C substituting for O, with H added, near the a-Al<sub>2</sub>O<sub>3</sub>/a-In<sub>3</sub>GaZn<sub>2</sub>O<sub>8</sub> interface, 0.3 Å into the amorphous Al2O3 from interface 1 / HISS (remark: one site in one model; a metastable level in HSE06; includes a wider rearrangement of the stack; its depth differs with its charge; the same calculation in HSE06 missed its lab check) / E<sub>t</sub> − E<sub>v</sub> (+4/+3), a-In<sub>3</sub>GaZn<sub>2</sub>O<sub>8</sub> 2.04 eV